Simulation summary

Crystal; Symmetry; Case; Theory; Remark; Result
NH2 adsorbed on α-cristobalite SiO2(101) with 4.9 NH2 per nm²; -; molecular adsorption, coverage 0.61 nm⁻²; r2SCAN+rVV10; the surface is metastable, as it has a lower form; "net Bader charge of the adsorbate -0.01 e; adsorption-induced vacuum level shift 0.29 eV; magnitude of the net Hirshfeld spin moment on the adsorbate 0.97 Bohr magnetons"
Ta replacing Al at the (211) twin in θ-phase CuAl₂; -; 1.36 solutes per nm² of boundary; LAK + Landauer transport; "the same calculation in r2SCAN missed its lab check on pure metals' clean boundaries; may include another fault beside the boundary; may not be converged"; "solute-induced increase in specific grain boundary resistance 0.12 fΩ m²; RA product 1.07 fΩ m²; mean electron reflection probability 49.9 %; area-normalised Landauer conductance, G/A 0.4673 ×10¹⁵ S/m²"
c-Si; -; S–N complex (S_Si–Nᵢ), charge 0, Cs symmetry, local vibrational mode: the highest of 3; DFT-r2SCAN; "a nearby empty level may soften the modes too much; may depend on the cell's size and k-points"; "harm. freq. 1042 cm-1; harmonic wavenumber after ¹⁴N → ¹⁵N isotopic substitution at the defect N atom 1013 cm-1"
an O vacancy in amorphous InGaZnO4 (cooled at 270 K/ps); -; 168-atom sample no. 8; DFT-r2SCAN; "a learned potential made the glass; not checked against measurements; the RPA puts such levels lower in energy; corrected for the glass's own relaxation"; energy of the conduction band minimum relative to the (+2/0) transition level, between each charge state's most favourable site -0.10 eV
4H-SiC; P6₃mc, #186; complex of vanadium incorporated on the Si sublattice and a F interstitial, 4H polytype, charge +1, spin 1/2, on the quasi-cubic site of Si, about C1 symmetry, nucleus: Si with 4 C at 1.87 to 1.89 Å, 3.22 Å from the atom with the most spin; DFT-HSE06; the isotropic part lacks core polarization; "²⁹Si Fermi contact term -9.76 MHz; anisotropic ²⁹Si hyperfine constant b (A∥ = a + 2b) -0.58 MHz"
O vacancy near the interface of SiO₂ on Si₀.₇₅Ge₀.₂₅(001) at the in-plane lattice constant of Si; -; 0.9 Å into the Si0.75Ge0.25 from interface 1, total charge 0, reaction: Si-Si + HCl → Si-Cl + H-Si; DFT-r2SCAN; "one path at one site in one model; an end point may not be fully relaxed; more than one step, with one saddle converged; not checked against measurements"; "forward energy barrier 0.52 eV; reverse reaction barrier 1.68 eV"
wurtzite GaN; -; Zn–vacancy complex (Zn_Ga–V_Ga), net magnetization 0 μB (q = 0), 1 μB (q = -1), metastable geometry for q = -1; r2SCAN + one-dimensional multiphonon theory with HSE06 coupling; "the same atoms are lower as another defect; a lower electronic state was found; such values missed their lab check badly, and real capture can be far faster"; direct non-radiative multiphonon capture cross-section for electrons at 300 K, defect initially in charge state 0 4.2e-15 cm²
isolated Sb adatom at the A-type step (square microfacet) of Ru(0001); -; -; transition-state theory on PBEsol; the same calculation in r2SCAN+rVV10 missed its lab check on barriers; "rate constant k(25 °C) per path for descent of the step by hopping 33000 s⁻¹; rate constant k(100 °C) per path for descent of the step by hopping 1.1e+06 s⁻¹; rate constant k(250 °C) per path for descent of the step by hopping 6.5e+07 s⁻¹; rate constant k(400 °C) per path for descent of the step by hopping 6e+08 s⁻¹"
clean (101) face of TiO₂ in the anatase structure; -; "surface Ti atom (bonded to 5 O, and to O of the adsorbate; 0.7 Å below the adsorbate-free surface's top heavy atom) beside intact adsorbed H2O2, 0.86 nm⁻² coverage"; HSE06 ΔSCF on r2SCAN+rVV10 geometries; "its calibration, in a metal, may not carry over; less sure for a transition metal in a compound"; EB(Ti 2p3/2) (adsorbate-free surface E_vac = 0, calibrated to one experimental line) 463.70 eV
monoclinic ZrO2; P21/c; Ir on Zr's site, charge +1, spin 1, about C1 symmetry, nucleus: O with 1 Ir at 2.05 Å and 3 Zr at 2.22 to 2.52 Å, 2.05 Å from the atom with the most spin; r2SCAN on HSE06 geometries; "the ground state is unsure; in a test radical the isotropic part was over 25% off the all-electron value"; "a_iso(¹⁷O) -6.13 MHz; A_dip(¹⁷O) (A∥ = A_iso + 2A_dip) -6.04 MHz"
2H-MoTe₂:N (P63/mmc, [N] = 2.6×10²⁰ cm⁻³, 1% of Te sites); -; neutral dopants periodically arranged in the layered bulk, cell fixed to the undoped r2SCAN+rVV10 one, spin-orbit interaction omitted; r2SCAN on r2SCAN+rVV10 geometries; "not checked against measurements; its carriers are neither clearly free nor bound; the valence band edge is ill-defined"; "calculated average minority-spin in-gap impurity band energy relative to the VBM 0.28 eV; calculated offset from the valence band maximum to the lower edge of the minority-spin in-gap dopant band 0.27 eV; calculated energy from the top of the valence band to the top of the minority-spin impurity band within the bandgap 0.30 eV; occupancy of the minority-spin in-gap impurity band 5 %; proportion of the impurity-induced minority-spin gap states residing on nitrogen 8 %; weight of the minority-spin in-gap impurity band on the neighbors of N 12 %"
bilayer of GaSe-type Ga2SSe (S-Ga-Ga-Se from the bottom) on ZrS2 sliding from AbC AccA to AbC BaaB stacking; -; site order bottom to top, uppercase = anion, coherently strained layers; rev-vdW-DF2; not checked against measurements; "lattice const. 3.676 Å; electrostatic potential step change (top − bottom, in vacuum) -57.6 mV; switchable 2D polarization (half the absolute change in out-of-plane dipole moment per unit area) 0.255 pC/m"